Computed values

Formula	System	Theory	Distance between Ru and I [Å]	Distance between Ru and C [Å]	θ(C–Ru–I) [°]
gaseous RuI(CO)⁻	triplet, anion of: carbonyliodoruthenium	ωB97X-D3(BJ)	2.695	1.808	180